DFT results

GGA-PBEsol predicts that substitutional manganese on the ruthenium site (Mn(Ru)) (next to 4 Mo, 4 Ni and 4 Ru) in orthorhombic Ni3Ru4Mo [No. 25] (1 in 16) has a substitution energy E_sub of -0.04 eV.

revTPSS gives tetragonal GaIn4Hf2 [No. 127] a reflectance at 589 nm of 54.74 %, a RI at 589 nm of 3.476, an optical extinction coefficient at a wavelength of 589 nm of 3.269, a RI at 193 nm of 0.888 and an optical extinction coefficient at a wavelength of 193 nm of 2.570.

GGA-PBEsol gives substitutional gadolinium on the indium site (Gd(In)) in zinc-blende InSb [No. 216] (6.25% Gd) a theoretical energy gap between occupied and unoccupied states of 0.000 eV.

vdW-DF-cx gives substitutional nickel on the copper site (Ni(Cu)) (site 4 of 5) in monoclinic Cu7Co [No. 10] (1 in 28) an electronic DOS in a window of about ±0.4 eV centered on the Fermi energy of 0.601 states/eV per atom, a spin polarization P close to the Fermi level of -42.40 %, a M_tot per cell of 5.499 μB and a max. atomic spin moment ms of 1.335 μB.

PBEsol+DMFT gives substitutional nitrogen on the oxygen site (N(O)) in tetragonal Sn2Ti2Sc2O [No. 139] (1 in 5) a largest local d moment surviving at long times in the paramagnet of 0.369 μB and a largest equal-time local magnetic moment of any d shell of 1.658 μB.

r²SCAN predicts that a (010)-oriented surface of orthorhombic Mo4Nb [No. 69] (6.7 Å film) has an average nearest-neighbor distance ⟨dNN⟩ of 2.694 Å, a film thickness (nucleus to nucleus) of 4.708 Å and a closest atom–atom distance of 2.661 Å.

r2SCAN+SOC gives a (100)-oriented surface of tetragonal SnSrS2F [No. 129] (7.8 Å film) an ionization energy of 5.34 eV.

HSE gives orthorhombic SnHfCd2Cu4S8 [No. 38] a Hf–neighbour distance averaged over the 4 closest atoms of 2.396 Å.

SOGGA predicts that P substituting for Se in Pt2AgSe4 [I41/amd] (1 in 16) has an electronic DOS in a window of about ±0.4 eV centered on the Fermi energy of 0.404 states/eV per atom.

MS-PBEl gives a (10-10) thin film of IrRu2Sc3 (about 8 Å thick ({211} on the underlying cubic axes)) a theoretical energy band gap of 0.00 eV.

PBEsol+SOC gives substitutional copper on the magnesium site (Cu(Mg)) (site 2 of 2) in tetragonal ordered Mg0.625Zn0.375O [No. 139] (1 in 10) a M_tot per cell of 0.998 μB, a max. atomic spin moment ms of 0.553 μB and a highest atom-resolved orbital moment mL in absolute value of 0.102 μB.

r2SCAN+rVV10 gives monoclinic Pb3SnZnNi2 [No. 8] an electronic DOS in a window of about ±0.4 eV centered on the Fermi energy of 0.403 states/eV per atom and a Ni2ZnSn4–Ni2ZnPb4 mixing energy (R-3m endmembers as reference) of 1.936 meV atom⁻¹.